Computed values

In at one N site 2.4 Å deep in the N-terminated ε-TaN(10-11) slab
functional: rev-vdW-DF2
remark: metastable, as a structure with a displaced host atom lies over 1 eV lower
Δz of In from the topmost clean-surface atoms (positive outward): -2.03 Å
displacement Δr of In from its nominal lattice site: 0.45 Å
nearest-neighbor In–N distance: 2.36 Å
nearest-neighbor In–Ta distance: 2.45 Å
AIM atomic charge q_In: -0.36 e
maximum host-atom displacement: 0.74 Å